compound  symmetry  system  theory  remark  result
monoclinic C4H6N6O3  C2/c, #15  -  r2SCAN  -  hole mass (harmonic mean over directions) 4.100 m_e
hexagonal YRu2Hg3  P6/mmm, #191  -  HSE06  doubtful  volume 20.9 Å³ per atom
Ni3Sb2  Ibam  -  AM05  -  density of states within about 0.2 eV of the Fermi level 0.479 states/eV per atom
trigonal La3LuSc2O9  P3m1, #156  biaxial ε∥ = -3%, (0001) plane  HSE06  -  strain normal to the (0001) plane 3.519 %
tetragonal La2RhCd4Ge2  I4/mmm, #139  -  PBEsol  -  lowest optical phonon at the zone centre (negative if imaginary) 48.97 cm⁻¹
rhombohedral Hf2GaAl3  R-3m, #166  -  PET-MAD-S 1.6 (machine-learned potential)  -  volume 16.8 Å³ per atom
orthorhombic Ba3SiO  Imma, #74  -  PBEsol  -  volume 29.5 Å³ per atom
rhombohedral PtNi2Al4  R-3m, #166  -  SevenNet-l3i5 (machine-learned potential)  -  volume 15.2 Å³ per atom
monoclinic Sr5CaO6  C2/m, #12  biaxial ε∥ = -3%, (010) plane  HSE06  -  calculated smallest direct gap 4.806 eV; energy relative to the unstrained cell 20.51 meV/atom; mean in-plane stress, positive in tension -6.508 GPa
cubic Hf3Sn  Pm-3m, #221  -  vdW-DF-C09  -  volume 21.2 Å³ per atom
monoclinic Mg4CdZnS6  P2/m, #10  P = 8 GPa  optB86b-vdW  -  calculated band gap 1.51 eV
rhombohedral potassium oxide (K2O)  R-3m, #166  -  HSE06  doubtful  hole mass (harmonic mean over directions) 5.206 m_e
monoclinic C9H9ClO3  P21, #4  P = 2 GPa  r2SCAN+D3(BJ)  -  lowest optical phonon at the zone centre (negative if imaginary) 48.29 cm⁻¹
SrZn2Te3  P-3m1  -  r2SCAN  -  density of states within about 0.2 eV of the Fermi level 0.146 states/eV per atom
Tl2SCl4Br2  I4/mmm  -  HSE06  -  calculated smallest direct gap 2.871 eV; shear modulus (Hill average) 6.63 GPa; Young's modulus (Hill average) 17.09 GPa; elastic constant C11 22.80 GPa; elastic constant C12 7.83 GPa; elastic constant C13 9.80 GPa
IrAl2BiO8  Cmmm  -  LDA  -  magnetic moment 0.05 μB per atom